DFT results

hydroxylated monoclinic HfO2(-111), with 2.3 terminal OH and 2.3 bridging OH per nm², band of the Hf-O stretch of OH bonded to two Hf (mixed with the bend of OH bonded to two Hf; antisymmetric Hf-O stretch of O bonded to four Hf; the lower in wavenumber of 2 such; one mode per cell) at the reacting site before the step O-H* + O-Hf(OH)3* → (O)2Hf(OH)2* + H2O (earlier: HfCl4 binds at O-H and loses Cl as HCl, then H2O replaces the grafted group's Cl with OH, releasing HCl (three times)), 1.3 nm² cell by PBEsol → mean length of the bonds involved in the stretch 2.172 angstrom
amorphous InGaZnO4 with 6.9 OH per nm², band of the O-H stretch of hydrogen-bonded OH bonded to Ga and In (one mode per cell) at the reacting site after the step O-SiH3* + H2O → O-SiH2(OH)* + H2 (earlier: SiH3(NiPr2) binds at O-H and loses NiPr2 as HNiPr2), 1.2 nm² cell by rev-vdW-DF2 (remark: one small patch, and a learned potential made the glass; the product may have lower forms) → mean length of the bonds involved in the stretch 1.004 angstrom
α-cristobalite SiO2(101) with 4.9 single silanols per nm², band of the Hf-N stretch of NH2 bonded to Hf and N (one mode per cell) at the reacting site after the step O-HfCl3* + N2H4 → O-HfCl2(NHNH2)* + HCl (earlier: HfCl4 binds at O-H and loses Cl as HCl), 1.6 nm² cell by r2SCAN+rVV10 (remark: the product may have lower forms) → mean length of the bonds involved in the stretch 2.276 angstrom, Cartesian interatomic force constant along the bond 6.0 eV/Å²
(0001)-oriented β-Si3N4 with 6.0 NH2 and 6.0 NH surface species per nm², band of the antisymmetric N-H stretch of weakly hydrogen-bonded NH2 bonded to Si (one mode per cell) at the reacting site after the step Ru(chd)(CO)3 → Ru(chd)(CO)2* + CO (chd = 1,3-cyclohexadiene), 1.5 nm² supercell by PBEsol (remark: the product may have lower forms) → mean length of the bonds involved in the stretch 1.021 angstrom